We ran PET-MAD-S 1.6 (machine-learned potential) on Rb2CuAuCl2Br4 (space group I4/mmm) and found that its E$_{form}$ is -1.2 eV/atom.

When C11b Ge$_{2}$Mo is calculated with r²SCAN+SOC, the E$_{form}$ is -0.1 eV/atom.

When HfScTe$_{4}$ (space group P2/m) is calculated with r²SCAN+D3(BJ), the E$_{form}$ is -1.1 eV/atom.

We ran DFT-PBEsol on ordered In$_{0.5}$Ga$_{0.5}$NbO$_{4}$ (space group P2) and found that its E$_{form}$ is -2.4 eV/atom.

When CaRu2Ga3 (space group Cmcm) is calculated with DFT (LDA) (remark: doubtful: it includes the strain energy of another functional's geometry), the E$_{form}$ is -0.4 eV/atom.

When I$_{4}$Ra (space group P$\bar{1}$) is calculated with SCAN+rVV10 (remark: doubtful: it includes the strain energy of another functional's geometry), the E$_{form}$ is -1.5 eV/atom.

We ran r²SCAN+SOC on Al$_{5}$RhRu$_{4}$ (space group P4/m) (remark: doubtful: it includes the strain energy of another functional's geometry) and found that its E$_{form}$ is -0.8 eV/atom.

When ordered W$_{0.375}$Mo$_{0.625}$ (space group Pmm2) is calculated with PET-OMAD-S (machine-learned potential), the E$_{form}$ is 0.0 eV/atom.

When ordered In$_{0.125}$Ga$_{0.125}$Al$_{0.75}$Sb (space group Cm) is calculated with BEEF-vdW, the E$_{form}$ is -0.1 eV/atom.

We ran PET-OMAD-S (machine-learned potential) on Mo$_{3}$Nb$_{4}$V$_{2}$ (space group P$\bar{3}$m1) and found that its E$_{form}$ is -0.1 eV/atom.

We ran TPSS on Co$_{2}$HfSi$_{2}$V (space group Pmn2$_{1}$) (remark: doubtful: it includes the strain energy of another functional's geometry) and found that its E$_{form}$ is -0.7 eV/atom.

We ran DFT-HSE06 on Cl$_{4}$Cs$_{2}$O$_{2}$Os (space group I4/mmm) and found that its E$_{form}$ is -1.4 eV/atom.

When ullmannite-type IrSbSe (space group P213) is calculated with PET-OMAD-S (machine-learned potential), the E$_{form}$ is -0.5 eV/atom.

When NdSbTe (space group P4/nmm) is calculated with DFT-r2SCAN, the E$_{form}$ is -1.4 eV/atom.

When ordered InP$_{0.4}$Sb$_{0.6}$ (space group Imm2) is calculated with DFT-r2SCAN, the E$_{form}$ is -0.3 eV/atom.

We ran DFT-PBEsol on BaBi$_{2}$NiO$_{12}$SrTe$_{2}$ (space group R3) and found that its E$_{form}$ is -1.6 eV/atom.

We ran DFT-PBEsol on Pb4Cd2Se5Te (space group P-3m1) and found that its E$_{form}$ is -0.5 eV/atom.

We ran r²SCAN+SOC on PtCuZn3 (space group C2/c) (remark: doubtful: it includes the strain energy of another functional's geometry) and found that its E$_{form}$ is -0.3 eV/atom.

We ran MACE-MPA-0 (machine-learned potential) on Hf$_{2}$N$_{4}$NbTi (space group R3m) and found that its E$_{form}$ is -1.6 eV/atom.

We ran PET-OMAD-S (machine-learned potential) on AuIn$_{2}$Pd (space group P4/mmm) and found that its E$_{form}$ is -0.3 eV/atom.

We ran DFT-HSE06 on Zr3Ru2Si4 (space group C2/m) (remark: doubtful: it includes the strain energy of another functional's geometry) and found that its E$_{form}$ is -1.0 eV/atom.

We ran r²SCAN+D3(BJ) on Pt$_{3}$Se$_{8}$Ti (space group P2/m) and found that its E$_{form}$ is -0.6 eV/atom.

When Ag$_{2}$Al$_{15}$Co$_{3}$Ni (space group Cm) is calculated with DFT-PBEsol, the E$_{form}$ is -0.1 eV/atom.

When PbTe (Fm-3m) is measured, the formation enthalpy is -69.5 kJ/mol. When PbTe (space group P6$_{3}$/mmc) is calculated with DFT-PBEsol, the E$_{form}$ is -0.3 eV/atom.

We ran PET-OMat-S (machine-learned potential) on ordered ZnGeP$_{1.5}$Sb$_{0.5}$ (space group C2) and found that its E$_{form}$ is -0.1 eV/atom.

When N$_{3}$RuTa$_{2}$ (space group P$\bar{6}$2m) is calculated with WC (remark: doubtful: it includes the strain energy of another functional's geometry), the E$_{form}$ is -1.1 eV/atom.

We ran TM on Pd$_{8}$Sn (space group I4/mmm) (remark: doubtful: it includes the strain energy of another functional's geometry) and found that its E$_{form}$ is -0.3 eV/atom.

As measured, Cu3SbSe4 (I-42m) has a formation enthalpy of -178.6 kJ/mol (298 K, EMF). We ran DFT-r2SCAN on famatinite-type Cu$_{3}$SbSe$_{4}$ (remark: doubtful: it includes the strain energy of another functional's geometry) and found that its E$_{form}$ is -0.2 eV/atom.

When As$_{3}$Cl$_{3}$SSe$_{2}$ (space group R3) is calculated with MACE-MPA-0+D3(BJ) (machine-learned potential), the E$_{form}$ is -0.4 eV/atom.

We ran DFT-r2SCAN on MnNb$_{2}$Pd (space group P4/mmm) and found that its E$_{form}$ is -0.1 eV/atom.

We ran r²SCAN+SOC on Rh$_{3}$TiZr$_{2}$ (space group Immm) (remark: doubtful: it includes the strain energy of another functional's geometry) and found that its E$_{form}$ is -0.9 eV/atom.

We ran DFT-r2SCAN on Sr$_{3}$YZn$_{4}$ (space group P4/mmm) and found that its E$_{form}$ is -0.2 eV/atom.